Simulation summary

formula  symmetry  system  functional  remark  result
cubic intermetallic NbCo<sub>4</sub>Ag  F-43m, #216  -  DFT-r2SCAN  -  density of states within about 0.4 eV of the Fermi energy 0.975 states/eV per atom; degree of spin polarisation around E<sub>F</sub> -49.43 %; maximum spin magnetic moment on a single atom 1.777 μB
orthorhombic intermetallic LaPt<sub>4</sub>Zn  Cmmm, #65  Li dopant on a Zn site, 1 of 6 replaced  DFT-r2SCAN  -  density of states within about 0.4 eV of the Fermi energy 0.401 states/eV per atom
monoclinic intermetallic La<sub>6</sub>PtZn<sub>5</sub>  C2/m, #12  neutral antisite Pt on the Zn sublattice (next to 8 La), 36-atom simulation cell  r²SCAN+D3(BJ)  -  density of states within about 0.4 eV of the Fermi energy 0.742 states/eV per atom
tetragonal intermetallic La<sub>2</sub>Pt<sub>4</sub>ZnGa<sub>3</sub>  P-4m2, #115  neutral vacancy on the Pt sublattice (site 2 of 3), 30-atom simulation cell  DFT-r2SCAN  -  density of states within about 0.4 eV of the Fermi energy 0.577 states/eV per atom
AgCu4  P4/nmm  Co substituting for Cu (site 3 of 4), 12.5% Co  DFT (LDA)  -  density of states within about 0.4 eV of the Fermi energy 0.508 states/eV per atom; degree of spin polarisation around E<sub>F</sub> -39.70 %; total spin moment per cell 1.439 μB; maximum spin magnetic moment on a single atom 1.508 μB
hexagonal titanium silver carbide Ti<sub>4</sub>AgC<sub>3</sub>  P6<sub>3</sub>/mmc, #194  -  DFT-HSE06  -  density of states within about 0.4 eV of the Fermi energy 0.320 states/eV per atom; VRH shear modulus G 94.59 GPa; Young's modulus (Voigt–Reuss–Hill average) 239.9 GPa; single-crystal elastic constant C11 402.4 GPa; single-crystal elastic constant C12 103.4 GPa; single-crystal elastic constant C13 64.70 GPa
tetragonal scandium selenide Sc<sub>5</sub>Se<sub>4</sub>  I4/m, #87  neutral vacancy on the Se sublattice, 27-atom simulation cell  TM  -  density of states within about 0.4 eV of the Fermi energy 0.898 states/eV per atom
tetragonal strontium magnesium indium germanide SrMg<sub>2</sub>InGe  I4mm, #107  -  r²SCAN+SOC  -  density of states within about 0.4 eV of the Fermi energy 0.253 states/eV per atom
rhombohedral nickel gallium germanide Ni<sub>4</sub>Ga<sub>3</sub>Ge  R3, #146  -  DFT-HSE06  -  density of states within about 0.4 eV of the Fermi energy 0.206 states/eV per atom
Cu6GaO8  I4/mmm  Co substituting for Cu, 1 in 12  r²SCAN+rVV10  doubtful: the cells may be in different spin or electronic states, so their differences needn't come from the stated change  density of states within about 0.4 eV of the Fermi energy 0.197 states/eV per atom
TaSnPtS6  -  sheet  TM  -  density of states within about 0.4 eV of the Fermi energy 0.317 states/eV per atom
Pd4Bi3  I4/mmm  neutral C interstitial, 35-atom cell  DFT-HSE06  -  density of states within about 0.4 eV of the Fermi energy 0.335 states/eV per atom